- tetragonal Ag2 F11 Sr1 (I4/mcm): r2SCAN shifted to the HSE06 gap linear absorption coefficient (direct transitions, 589 nm) 43 per μm
- monoclinic Cu1 Li2 O7 P2 (C2/c), T = 300 K: DFT-r2SCAN lattice thermal conductivity κ_L in the a direction 4.3 W/(m K), κ_ph ∥ b 4.1 W/(m K), lattice thermal conductivity along [001] 3.8 W/(m K)
- orthorhombic Ir3 Pt2 Rh2 (Cmmm): DFT-r2SCAN electric field gradient (EFG) V_zz at platinum nuclei 2.07 ×10²¹ V/m², EFG asymmetry parameter η at the Pt site 0.60
- non-crystalline O0.6364Zr0.1818Al0.1818, Ag at an interstitial site, mean across sites: DFT-HSE06 (remark: this method missed its lab check; a learned potential made the glass; only 3 of 6 sites gave a value) +1 → 0 charge transition level above the valence band top, atoms fixed in the relaxed structure of charge state +1 5.08 eV, vertical defect level below E_c, charge state +1 to 0 0.31 eV